DFT results

A neutral Te vacancy (next to 5 Ge and 1 Sn) in SnGe3Se2Te2 (P1) (32-atom cell, from the pure elements) was studied in SevenNet-0 (machine-learned potential) (remark: doubtful), where its formation energy equals 1.55 eV.
An Al$_\text{As}^{0}$ center in aluminium arsenide (32-atom supercell, Al-rich conditions) was studied in PBE+D3(BJ) (remark: doubtful: it includes the strain energy of another functional's geometry), where its formation energy equals 3.00 eV.
Within AM05, a V$_\text{Se}^{0}$ center (site 2 of 2) in Mn$_6$TeSe$_5$ (R32) (vs. pure elements, 24 atoms/cell) (remark: doubtful: it includes the strain energy of another functional's geometry) is found to have a formation energy of 3.67 eV.
Within PET-OMat-S (machine-learned potential), a Vac$_\text{V}^{0}$ center in A15 V$_3$Ir (32-atom supercell, V-rich conditions) is found to have a formation energy of 3.08 eV.